1. CdCs$_{2}$I$_{6}$Sr (I4/m): the RPA on the volume (on r2SCAN's orbitals) RPA equilibrium volume 44.60 Å^3/atom
2. B$_{4}$Cr$_{2}$H$_{3}$Li$_{2}$O$_{12}$ (P1): the RPA on the volume (on r2SCAN's orbitals) RPA equilibrium volume 8.49 Å^3/atom